Ge1 La4 Si3 in Pmm2, +0.75% (001) biaxial strain by HISS → density of electronic states g(E) within roughly 0.2 eV on either side of the Fermi level 0.641 states/eV per atom, E(ε) − E(0) 1.556 meV atom⁻¹, mean in-plane stress σ_∥ (positive = tensile) 1.291 GPa
In4Ga2N3As3 in P3m1, +0.75% biaxial strain in the (0001) plane by PBEsol → density of electronic states g(E) within roughly 0.4 eV on either side of the Fermi level 0.152 states/eV per atom, E(ε) − E(0) 0.830 meV atom⁻¹, mean in-plane stress σ_∥ (positive = tensile) 1.070 GPa
Hf2 N1 O1 Zr6 in Fm3̄m, uniaxial [110] strain of -0.5% by r2SCAN → mean atomic volume 19 A^3/atom
Nb3SnO6 in P6322 by PBEsol (remark: doubtful: the average over energy may be far from the value at the Fermi level itself, and can even change the other way) → density of electronic states g(E) within roughly 0.4 eV on either side of the Fermi level 0.424 states/eV per atom